single Ti_Si substitution 5.1 Å below the Si-terminated (021) surface of C49-TiSi2, a < c < b setting; r2SCAN+rVV10 on rescaled rev-vdW-DF2 geometries (remark: the same calculation in rev-vdW-DF2 missed its lab check on pure metals; the real surface would probably be partly covered by its own adatoms); substitution energy (Ti taken from solid Ti, Si returned to solid Si) 1.27 eV